compound, space group, functional, remark, result
RaPbDyTaO6, "P2_1/c, No. 14", HSE06, 4f levels left out, calculated least direct gap 4.99 eV
WTeSe, "P-6m2, No. 187", HSE06+D3, -, calculated least direct gap 1.17 eV; calculated band gap with spin-orbit coupling 0.86 eV; density 10.34 g/cm³; energy above competing phases 33 meV/atom
GaAl4As5 (gallium aluminum arsenide), "R3m, No. 160", r2SCAN, -, calculated least direct gap 1.76 eV; calculated band gap with spin-orbit coupling 1.64 eV
K3Mn2O8, R3m, HSE06, -, calculated least direct gap 0.94 eV; density 2.80 g/cm³; energy above competing phases 129 meV/atom